{"compound": "wurtzite zinc monoxide", "system": "+3% biaxial strain in the (11-20) plane", "method": "rigid-ion Morse (force field)", "strain energy per atom [meV per atom]": 11.61, "mean in-plane stress σ_∥ (positive = tensile) [GPa]": 5.617}
{"compound": "ordered ZnSe0.2Te0.8", "space_group": "Imm2, no. 44", "system": "+1.5% biaxial strain in the (001) plane", "method": "Stillinger-Weber (force field)", "strain energy per atom [meV per atom]": 3.151, "mean in-plane stress σ_∥ (positive = tensile) [GPa]": 1.219}
{"compound": "orthorhombic ZnGeN2", "space_group": "Pna21", "system": "+3% uniaxial strain along [010]", "method": "CHGNet 0.3.0 (machine-learned potential)", "strain energy per atom [meV per atom]": 4.271, "σ_uniaxial (tensile > 0) [GPa]": 3.814}
{"compound": "GeCSi6", "space_group": "Cm, no. 8", "system": "-2.4% biaxial strain in the (100) plane", "method": "PET-MAD-S 1.6 (machine-learned potential)", "strain energy per atom [meV per atom]": 13.77, "mean in-plane stress σ_∥ (positive = tensile) [GPa]": -5.177}
{"compound": "ordered In0.25Ga0.75N", "space_group": "P6_3mc, no. 186", "system": "+1.12% shear strain between [1-100] and [0001]", "method": "GGA-PBEsol", "strain energy per atom [meV per atom]": 0.372, "shear stress component [GPa]": 0.867}
{"compound": "ZnSiO3", "space_group": "R32", "system": "+1.2% uniaxial strain along [0001]", "method": "GGA-PBE", "strain energy per atom [meV per atom]": 1.376, "σ_uniaxial (tensile > 0) [GPa]": 4.353}
{"compound": "scheelite-type hafnium germanate", "system": "-1.5% uniaxial strain along [100], other dimensions held", "method": "GGA-PBE", "strain energy per atom [meV per atom]": 3.338, "σ_uniaxial (tensile > 0) [GPa]": -6.290}
{"compound": "tungsten(IV) sulfide", "system": "sheet, +1% biaxial strain in its plane", "method": "MACE-MPA-0 (machine-learned potential)", "strain energy per atom [meV per atom]": 2.586, "average in-plane stress σ_2D (+ tensile, − compressive) [N/m]": 1.309}
{"compound": "ordered CsO3I0.5Br0.5", "space_group": "Cm, no. 8", "system": "-3% biaxial strain in the (001) plane, other dimensions held", "method": "revPBE+D3(BJ)", "strain energy per atom [meV per atom]": 6.151, "mean in-plane stress σ_∥ (positive = tensile) [GPa]": -1.760}
{"compound": "Hf5C2N3", "space_group": "I4/mmm, no. 139", "system": "+2.4% uniaxial strain along [001], other dimensions held", "method": "PET-OMat-S (machine-learned potential)", "strain energy per atom [meV per atom]": 9.490, "σ_uniaxial (tensile > 0) [GPa]": 10.06}
{"compound": "gamma-copper monobromide", "system": "-1% uniaxial strain along [111]", "method": "PET-OMAD-S (machine-learned potential)", "strain energy per atom [meV per atom]": 0.299, "σ_uniaxial (tensile > 0) [GPa]": -0.441}
{"compound": "ordered Ba0.5Sr0.5Zr0.5Ti0.5O3", "space_group": "Pmmm, no. 47", "system": "-0.8% uniaxial strain along [010]", "method": "CHGNet 0.3.0 (machine-learned potential)", "strain energy per atom [meV per atom]": 0.537, "σ_uniaxial (tensile > 0) [GPa]": -1.588}
{"compound": "Cs2FCl", "space_group": "R-3m, no. 166", "system": "+2.4% biaxial strain in the (0001) plane", "method": "GGA-PBEsol", "strain energy per atom [meV per atom]": 2.671, "mean in-plane stress σ_∥ (positive = tensile) [GPa]": 0.550}
{"compound": "α-beryllium monoxide", "system": "+1.12% shear strain between [0001] and [11-20]", "method": "TPSS", "strain energy per atom [meV per atom]": 0.383, "shear stress component [GPa]": 1.532}
{"compound": "Co3Pd", "space_group": "C2/m, no. 12", "system": "+0.75% biaxial strain in the (001) plane", "method": "MACE-MPA-0 (machine-learned potential)", "strain energy per atom [meV per atom]": 1.471, "mean in-plane stress σ_∥ (positive = tensile) [GPa]": 2.528}
{"compound": "strontium titanium trioxide", "space_group": "P4/mbm, no. 127", "system": "-1.6% biaxial strain in the (110) plane", "method": "PET-OMAD-S+D3(BJ) (machine-learned potential)", "strain energy per atom [meV per atom]": 7.725, "mean in-plane stress σ_∥ (positive = tensile) [GPa]": -6.942}